First-principles data

formula; symmetry; theory; result
Pt₅Ta; #123; r2SCAN meta-GGA; DOS near E_F (about ±0.2 eV) 1.155 states/eV per atom
W3MoSe4Te4; Pm; LDA+SOC; DOS near E_F (about ±0.4 eV) 0.305 states/eV per atom